KLa2NbO6 in C2/m / r2SCAN meta-GGA / net magnetization: 0.00 μB per atom
tetragonal Ca5Cu2N4 in P4/ncc, #130 / r2SCAN+rVV10 / net magnetization: 0.00 μB per atom
orthorhombic HfMoTc in Cmcm, #63 / r2SCAN+rVV10 / net magnetization: 0.00 μB per atom
trigonal YCrTeO6 in P-31c, #163 / r2SCAN meta-GGA / net magnetization: 0.00 μB per atom
orthorhombic NdNiRu in Imma, #74 / r2SCAN meta-GGA (remark: 4f moments left out; the magnetic order is undecided) / net magnetization: 0.06 μB per atom
tetragonal SrMg4Ge3 in P4/mmm, #123 / r2SCAN meta-GGA / net magnetization: 0.00 μB per atom
tetragonal Ti3Mn2Hg in P4/mmm, #123 / r2SCAN meta-GGA / net magnetization: 0.00 μB per atom
rhombohedral V8Sn in R-3, #148 / GGA-PBEsol / net magnetization: 0.00 μB per atom
monoclinic RbMo3Cl7 in C2/c, #15 / r2SCAN+U+rVV10 / net magnetization: 0.00 μB per atom
orthorhombic V3CAs in Cmcm, #63 / r2SCAN meta-GGA / net magnetization: 0.00 μB per atom
tetragonal BeCdPb2As4 in I-42m, #121 / r2SCAN+rVV10 / net magnetization: 0.00 μB per atom
orthorhombic Pr2GeAs in Cmcm, #63 / r2SCAN meta-GGA (remark: 4f moments left out) / net magnetization: 0.00 μB per atom
monoclinic Na3AgSn2O6 in C2/m, #12 / r2SCANh / net magnetization: 0.00 μB per atom
tetragonal Fe8C in I4/mmm, #139 / r2SCAN meta-GGA / net magnetization: 2.24 μB per atom
tetragonal MnCo5Ga2 in I4/mmm, #139 / r2SCAN meta-GGA (remark: the magnetic order is undecided) / net magnetization: 1.31 μB per atom
monoclinic NaSrHfTaO6 in Pc, #7 / r2SCAN meta-GGA / net magnetization: 0.00 μB per atom
cubic Pd3SnH in Pm-3m, #221 / r2SCAN meta-GGA / net magnetization: 0.00 μB per atom
chalcopyrite copper aluminium disulphide / r2SCANh / net magnetization: 0.00 μB per atom
monoclinic Li4Co3Sn3Sb2O16 in Cm, #8 / r2SCAN+U+rVV10 / net magnetization: 0.00 μB per atom
tetragonal AgCuAl2S4 in I-42m, #121 / rev-vdW-DF2 / net magnetization: 0.00 μB per atom
tetragonal MnSnO4 in I41md, #109 / r2SCAN meta-GGA / net magnetization: 0.00 μB per atom
Y2CTe in P63/mmc / r2SCAN+rVV10 / net magnetization: 0.00 μB per atom
tetragonal Hf2CoIn in P4/mmm, #123 / r2SCAN meta-GGA (remark: the magnetic order is undecided) / net magnetization: 0.33 μB per atom
orthorhombic Y3InTe2 in Immm, #71 / r2SCAN meta-GGA / net magnetization: 0.00 μB per atom
monoclinic Sr2PdHg in P21/m, #11 / r2SCAN+rVV10 / net magnetization: 0.00 μB per atom
tetragonal ordered Mg0.2Hg0.8S in I-4, #82 / r2SCAN+rVV10 / net magnetization: 0.00 μB per atom
triclinic Na3LiTeO5 in P-1, #2 / r2SCAN meta-GGA / net magnetization: 0.00 μB per atom
orthorhombic Ca2Si3 in Cmcm, #63 / r2SCAN meta-GGA / net magnetization: 0.00 μB per atom
orthorhombic CsCu2TaSe4 in Ama2, #40 / r2SCAN meta-GGA / net magnetization: 0.00 μB per atom
monoclinic gallium sesquitelluride in Cc, #9 / r2SCANh / net magnetization: 0.00 μB per atom
monoclinic BeSnAsP in Cc, #9 / r2SCAN+rVV10 / net magnetization: 0.00 μB per atom
Sc2InC MAX phase / r2SCAN+rVV10 / net magnetization: 0.00 μB per atom